Zr₅Hf₂CN₆ (space group Cm) by PET-OMat-S (machine-learned potential) -> volume 12 Å³/atom